KCu4P3 (space group R-3m) by BLYP => electronic DOS in a window of about ±0.2 eV centered on the Fermi energy 0.462 states/eV per atom
tetragonal Mg3Hf2Ru (space group P4/mmm, No. 123) by DFT-PBEsol => lowest ω_opt(Γ) (< 0 if imaginary) 37.48 cm⁻¹
rhombohedral La2PbSnO6 (space group R-3, No. 148) by DFT-PBEsol => ΘD (elastic) 314.0 K
Zr3AlC2 MAX phase (space group P63/mmc, No. 194) by r2SCAN+SOC => theoretical VBM–CBM gap 0.00 eV